Computed values

1. RhCo2NiAg2 in P1, No. 1: PET-OMat-S (machine-learned potential) transverse wave speed cT in a polycrystalline solid 2.245 km/s, θD^el 312.5 K
2. Pt7Cu in Fm-3m, In substituting for Cu, 1 in 4: r2SCAN+SOC (remark: doubtful: it includes the strain energy of another functional's geometry) substitutional energy -1.13 eV